Calculated properties

Calculations on N on O's site in amorphous InGaZnO4 of low density (5.24 g/cm³) (at an O site originally bonded to Zn at 1.99 Å, Zn at 2.00 Å, In at 2.05 Å, In at 2.16 Å) with DFT-HSE06 (remark: a learned potential made the glass; not checked against measurements, and a related check on crystals missed; a single hole may be bound too weakly; one site in one model) yield an effective correlation energy U_eff of -0.30 eV.